Computed values

Calculations on an Ga3≡N• dangling bond near the Si3N4/polar Al0.25Ga0.75N interfaces (0.9 Å into the Al0.25Ga0.75N from interface 2, the N face, (000-1), of Al0.25Ga0.75N against Si3N4, total charge 0, reaction: N-H + H′2 → N-H′ + HH′) with HISS (remark: one path at one site in one model; an end point may not be fully relaxed; the path dips below its end; not checked against measurements) yield a product-state energy referenced to the isolated neutral passivated defect and gaseous H2 of 0.81 eV.